Calculated properties

- intermetallic Tc2Al (No. 139), under uniaxial strain of -2.25% in the [001] direction: PBE density of states within about 0.2 eV of the Fermi level 0.547 states/eV per atom, mean Fermi velocity 4.401 10⁵ m/s
- BiSnSbSe4 (No. 160), under uniaxial strain of -2% in the [0001] direction: PBEsol density of states within about 0.2 eV of the Fermi level 0.296 states/eV per atom, energy relative to the unstrained cell 1.073 meV/atom, uniaxial stress, positive in tension -0.619 GPa
- intermetallic TiNbRu2 (No. 51), +2% equibiaxial strain in (001): SCAN density of states within about 0.2 eV of the Fermi level 0.666 states/eV per atom
- Pt3IrGeSi3 (No. 146), at 4.5 GPa: SCAN density of states within about 0.2 eV of the Fermi level 0.237 states/eV per atom
- Fe2Ge (P63/mmc): PBEsol density of states within about 0.2 eV of the Fermi level 0.950 states/eV per atom, spin polarisation near the Fermi level -39.76 %, largest spin moment on one atom 2.246 μB
- B2 ruthenium aluminide: revPBE density of states within about 0.2 eV of the Fermi level 0.792 states/eV per atom, mean Fermi velocity 5.561 10⁵ m/s
- lanthanum titanium ruthenium oxide La2TiRuO6 (No. 123): PBEsol density of states within about 0.2 eV of the Fermi level 0.296 states/eV per atom
- palladium, -3% equibiaxial strain in (001): LDA density of states within about 0.2 eV of the Fermi level 1.955 states/eV per atom, mean Fermi velocity 3.225 10⁵ m/s, energy relative to the unstrained cell 14.99 meV/atom, mean in-plane stress, positive in tension -6.513 GPa
- ReMoS2Se2 (No. 8): LAK density of states within about 0.2 eV of the Fermi level 0.395 states/eV per atom
- tantalum vanadium carbide Ta4VC5 (No. 166), -1% equibiaxial strain in (0001): PBE density of states within about 0.2 eV of the Fermi level 0.387 states/eV per atom, energy relative to the unstrained cell 4.103 meV/atom, mean in-plane stress, positive in tension -6.140 GPa
- rhenium molybdenum telluride ReMoTe4 (No. 187): PBE density of states within about 0.2 eV of the Fermi level 0.621 states/eV per atom
- hafnium niobium oxide HfNbO4 (No. 115), +2% strain along the [001] axis, no transverse cell relaxation: PBEsol density of states within about 0.2 eV of the Fermi level 0.652 states/eV per atom, energy relative to the unstrained cell 3.461 meV/atom, uniaxial stress, positive in tension 5.741 GPa
- intermetallic Hf3AuZn2 (No. 164), under uniaxial strain of +1% in the [0001] direction: PBEsol density of states within about 0.2 eV of the Fermi level 0.938 states/eV per atom, energy relative to the unstrained cell 0.603 meV/atom, uniaxial stress, positive in tension 1.315 GPa
- La2ScRuO6 (Fm-3m): LDA density of states within about 0.2 eV of the Fermi level 0.456 states/eV per atom, largest spin moment on one atom 0.002 μB
- intermetallic Li2Mg4CoAu (No. 166), +2.4% strain along the [0001] axis, no transverse cell relaxation: PBE density of states within about 0.2 eV of the Fermi level 0.536 states/eV per atom
- SbNbTe4 (P-6m2): rVV10 density of states within about 0.2 eV of the Fermi level 0.878 states/eV per atom